[LDA] CaCuZnAl (space group R3m, No. 160), neutral missing Cu atom (VCu), calculated in a cell of 32 atoms: DOS within ~0.4 eV of E_F = 0.433 states/eV per atom